First-principles data

According to rev-vdW-DF2, a layer of atomic N on the ferromagnetic Co(0001) surface (N coverage of 4.2 atoms/nm²) (remark: this method missed its lab check on pure metals) has a mean adsorption energy per adsorbed N atom with respect to gaseous NH$_{3}$ minus 3/2 H$_{2}$, negative = exothermic of 0.36 eV.